DFT results

[r2SCAN ΔSCF] MgO, scandium–gallium complex (ScMg–GaMg), charge 0, atom: Sc with 6 O at 2.11 to 2.27 Å, part of the defect (remark: such values missed their lab check, which had only other elements): initial-state part of the Sc 2p shift (relative to Sc on Mg's site at charge +1) = -0.69 eV